* PdAl in P213, (201) surface, outer planes as cut: Al/Al/Al/Al at depths of 0.0/0.3/0.7/1.0 Å: r2SCAN+rVV10//rev-vdW-DF2 (remark: not checked against measurements) surface energy σ (at mid-range chemical potentials) 2.1 J/m²